DFT results

crystal; space group; functional; result
IrWTaTi; F-43m, cubic; r²SCAN; "n(Ti 3d) per atom summed over filled states 2.8; DOS-weighted average of E − EF over occupied Ti 3d states -2.49 eV; n(Ta 5d) per atom summed over filled states 3.9; DOS-weighted average of E − EF over occupied Ta 5d states -3.20 eV; n(W 5d) per atom summed over filled states 5.3; DOS-weighted average of E − EF over occupied W 5d states -2.27 eV"
Au4Ca3P2; C2/m, monoclinic; r²SCAN; "n(Au 5d) per atom summed over filled states 9.7; DOS-weighted average of E − EF over occupied Au 5d states -4.84 eV; n(P 3p) per atom summed over filled states 4.4; DOS-weighted average of E − EF over occupied P 3p states -3.23 eV"
SnRb3Sb3; Cm, monoclinic; r2SCAN+rVV10; "n(Sb 5s) per atom summed over filled states 1.7; DOS-weighted average of E − EF over occupied Sb 5s states -9.32 eV; n(Sb 5p) per atom summed over filled states 3.8; DOS-weighted average of E − EF over occupied Sb 5p states -2.48 eV"
BaVO2(PO4); P21/c; r²SCAN; "n(O 2p) per atom summed over filled states 4.9; centroid of the occupied O 2p PDOS (E_VBM = 0) -2.46 eV"
C14H12F2MgO6; P2_1/c, monoclinic; r2SCAN+rVV10; "n(F 2p) per atom summed over filled states 5.3; centroid of the occupied F 2p PDOS (E_VBM = 0) -5.46 eV"
PtRhSr6; P-31c, trigonal; r²SCAN; "n(Rh 4d) per atom summed over filled states 9.2; DOS-weighted average of E − EF over occupied Rh 4d states -1.64 eV; n(Pt 5d) per atom summed over filled states 9.6; DOS-weighted average of E − EF over occupied Pt 5d states -2.92 eV"
PaHICl; R3m, rhombohedral; r2SCAN+rVV10; "n(Pa 6d) per atom summed over filled states 2.2; DOS-weighted average of E − EF over occupied Pa 6d states -5.23 eV; n(Pa 5f) per atom summed over filled states 2.0; DOS-weighted average of E − EF over occupied Pa 5f states -1.00 eV; n(H 1s) per atom summed over filled states 1.0; DOS-weighted average of E − EF over occupied H 1s states -5.42 eV"
Au2Ag3Ge; Imma, orthorhombic; r²SCAN; "n(Ge 4p) per atom summed over filled states 3.1; DOS-weighted average of E − EF over occupied Ge 4p states -3.93 eV"
MgZnAl; P-62m; r²SCAN; "n(Zn 3d) per atom summed over filled states 9.9; DOS-weighted average of E − EF over occupied Zn 3d states -7.82 eV; n(Al 3p) per atom summed over filled states 3.1; DOS-weighted average of E − EF over occupied Al 3p states -3.39 eV"
AmCs3F8; I4/mmm, tetragonal; r²SCAN; "n(Cs 5p) per atom summed over filled states 5.9; centroid of the occupied Cs 5p PDOS (E_VBM = 0) -5.16 eV; n(Am 6d) per atom summed over filled states 1.1; centroid of the occupied Am 6d PDOS (E_VBM = 0) -3.06 eV; n(Am 5f) per atom summed over filled states 5.5; centroid of the occupied Am 5f PDOS (E_VBM = 0) -1.72 eV"
In4Co2Zr4Mg; P2/m, monoclinic; r²SCAN; "n(Zr 4d) per atom summed over filled states 3.2; DOS-weighted average of E − EF over occupied Zr 4d states -2.01 eV; n(Co 3d) per atom summed over filled states 7.8; DOS-weighted average of E − EF over occupied Co 3d states -2.21 eV; n(In 5s) per atom summed over filled states 1.2; DOS-weighted average of E − EF over occupied In 5s states -5.88 eV"
BiCuMg14; P-6m2, hexagonal; r²SCAN; "n(Cu 3d) per atom summed over filled states 9.9; DOS-weighted average of E − EF over occupied Cu 3d states -2.82 eV; n(Bi 6s) per atom summed over filled states 2.0; DOS-weighted average of E − EF over occupied Bi 6s states -11.54 eV; n(Bi 6p) per atom summed over filled states 4.6; DOS-weighted average of E − EF over occupied Bi 6p states -3.45 eV"
LaBaAsO; Pmc2_1, orthorhombic; r2SCAN+rVV10; "n(Ba 5p) per atom summed over filled states 5.9; centroid of the occupied Ba 5p PDOS (E_VBM = 0) -13.09 eV; n(La 5d) per atom summed over filled states 1.6; centroid of the occupied La 5d PDOS (E_VBM = 0) -2.45 eV; n(La 4f) per atom summed over filled states 0.2; centroid of the occupied La 4f PDOS (E_VBM = 0) -2.03 eV"
VMnRb2S4; Fddd, orthorhombic; r2SCAN+rVV10; "n(S 3p) per atom summed over filled states 4.9; centroid of the occupied S 3p PDOS (E_VBM = 0) -3.16 eV"
ZnMg4La; P-62m, hexagonal; r²SCAN; "n(La 5d) per atom summed over filled states 3.3; DOS-weighted average of E − EF over occupied La 5d states -1.27 eV; n(La 4f) per atom summed over filled states 0.1; DOS-weighted average of E − EF over occupied La 4f states -0.86 eV; n(Zn 3d) per atom summed over filled states 10; DOS-weighted average of E − EF over occupied Zn 3d states -7.43 eV"
SnRh3Sc2; P-3m1, trigonal; r²SCAN; "n(Sn 5p) per atom summed over filled states 2.9; DOS-weighted average of E − EF over occupied Sn 5p states -4.11 eV"